First-principles data

rev-vdW-DF2 gives the band of the Si-H stretch of SiH3 bonded to O (the 3rd highest in wavenumber of 3 such; one mode per cell) at the reacting site after the step O-H* + SiH3(NiPr2) → O-SiH3* + HNiPr2 on amorphous InGaZnO4 surface carrying 6.9 × 10¹⁴ OH/cm² (1.2 nm² cell) (remark: such values missed their lab check in r2SCAN+rVV10; one small patch, and a learned potential made the glass; the product may have lower forms) a harmonic frequency ω of 2063 cm-1. r2SCAN+rVV10 gives the band of the symmetric Ru-C stretch of C bonded to O and Ru (mixed with the symmetric Ru-C stretch of C bonded to three C and Ru; skeletal bend at C bonded to three C and Ru; one mode per cell) at the reacting site after the step Ru(dmbd)(CO)3 → Ru(dmbd)(CO)2* + CO (dmbd = 2,3-dimethylbutadiene) on OH-terminated α-Al2O3(0001) with 15.3 bridging OH nm⁻² (1.4 nm² cell) (remark: such values missed their lab check in r2SCAN+rVV10; the product may have lower forms) a harmonic frequency ω of 492 cm-1. PBEsol gives the band of the rock of CH3 bonded to Si (mixed with the antisymmetric Si-C stretch of CH3 bonded to Si; the 3rd highest in wavenumber of 3 such; 3 modes per cell) at the reacting site after the step SiMe3(NMe2) → SiMe3* + NMe2* on Mo(110), with half a layer of O in threefold hollows (2×1) (1.1 nm² cell) (remark: such values missed their lab check in r2SCAN+rVV10; the product may have lower forms) an intensity-weighted average harmonic wavenumber of 653 cm-1. r2SCAN+rVV10 gives the band of the C-N stretch of N bonded to C and Mo (mixed with the rock of CH3 bonded to C; skeletal bend at C bonded to three C and N; the 2nd highest in wavenumber of 3 such; one mode per cell) at the reacting site after the step Si-H* + Mo(NtBu)2(NMe2)2 → Si-Mo(NtBu)2(NMe2)* + HNMe2 on Si(100)-(2×1), with one H on each dimer atom (1.2 nm² cell) (remark: the product may have lower forms) a harmonic frequency ω of 1207 cm-1.